Calculated properties

Task: estimate the HSE06 result for CdPbCaO2ICl (Cm) (remark: doubtful: it includes the strain energy of another functional's geometry).
Answer: mixing energy relative to CaPbCdO2Cl2 and CaPbCdO2I2 in the Cm structure -5.419 meV per atom